Relaxed structures from a DFT study of a free-standing (100) film of 8 cation layers cut from tetragonal (P42/nmc) ZrO2; indexed on a 3.6 × 3.6 × 5.2 Å cell, with 1 × (3 O replaced by 2 N) on each face per 37 Å² cell

They can include metastable forms, forms that only their symmetry keeps from distorting, and reference structures, such as a clean host or a free molecule. Many lattices were held, and may come from another functional. Learned potentials proposed many of the starting structures, and made any amorphous part.

A film (4 N, 26 O and 16 Zr atoms), relaxed in r2SCAN+rVV10:
46
Lattice="5.2038 0 0 0 7.1895 0 0 0 27.6" pbc="T T F"
O 1.148 5.111 7.018
O 3.626 5.228 7.009
N 1.511 1.591 7.288
Zr 2.35 6.854 7.446
Zr 2.345 3.474 7.49
O 4.157 3.065 8.286
Zr 4.923 5.196 8.566
N 3.897 0.023 8.807
Zr 0.193 1.55 9.049
O 1.247 6.676 9.107
O 1.358 3.623 9.272
O 3.764 4.947 10.246
Zr 2.855 6.983 10.668
O 1.415 1.459 10.812
O 3.99 1.926 10.853
Zr 2.547 3.502 11.081
O 1.625 5.445 11.5
O 4.245 6.87 12.146
Zr 5.157 1.663 12.569
O 1.378 3.234 12.816
O 3.993 3.818 12.765
Zr 0.252 5.39 12.974
O 1.209 0.205 13.39
O 3.802 1.587 14.079
Zr 2.857 3.567 14.535
O 1.42 5.151 14.711
O 3.993 5.706 14.693
Zr 2.583 0.102 14.881
O 1.675 2.078 15.391
O 4.268 3.527 15.998
Zr 5.179 5.471 16.45
O 4.136 0.34 16.57
O 1.535 6.986 16.689
Zr 0.232 2.024 16.85
O 1.222 4.011 17.293
Zr 2.893 0.195 18.319
N 4.046 5.454 18.283
N 3.818 2.209 18.457
O 1.241 1.646 18.667
Zr 2.527 3.9 18.871
O 1.683 6.048 19.372
Zr 5.061 5.502 20.039
Zr 4.953 2.158 20.071
O 1.105 3.724 20.319
O 4.316 0.21 20.398
O 3.835 3.884 20.591
